1. Ni3Mg2P (#166), +1.5% strain applied along the [0001] axis: PBEsol density of states within about 0.2 eV of the Fermi energy 0.498 states/eV per atom, strain energy per atom 2.107 meV/atom, uniaxial stress σ (positive in tension) 3.685 GPa
2. Sn2CuIn (#51), using the AuCuSn2 cell parameters: LAK density of states within about 0.2 eV of the Fermi energy 0.371 states/eV per atom
3. Pt2ThSi2 (#129), -3% biaxial (001) strain at constant perpendicular cell length: SCAN density of states within about 0.2 eV of the Fermi energy 0.320 states/eV per atom
4. Al4Ni3Pt (#123): rVV10 density of states within about 0.2 eV of the Fermi energy 0.425 states/eV per atom
5. NbHfTe4, free-standing 2D crystal: PBEsol+SOC density of states within about 0.2 eV of the Fermi energy 0.570 states/eV per atom
6. NbRu2Ag (Fm-3m): PBE density of states within about 0.2 eV of the Fermi energy 1.306 states/eV per atom, mean carrier speed at the Fermi energy 3.111 10⁵ m/s
7. ZrTaS3Te (#156), P = 0.5 GPa: PBE+D3(BJ) density of states within about 0.2 eV of the Fermi energy 0.526 states/eV per atom
8. Cd3AgPt3Co (#99), using the CoAu3AgCd3 cell parameters: WC density of states within about 0.2 eV of the Fermi energy 0.828 states/eV per atom, spin polarization ratio near the Fermi energy -60.97 %, largest atomic spin magnetic moment 1.740 μB